Computed values

Formula  Case  Theory  Remark  Activation energy relative to the separately adsorbed reactants [eV]
the reaction MoO2I2* + Si* → MoO2I* + SiI* on Mo(321) precovered with 5.4 Si per nm²  1.11 nm² cell  rev-vdW-DF2  this method missed its lab check on clean surfaces' barriers; it may split as it lands  0.76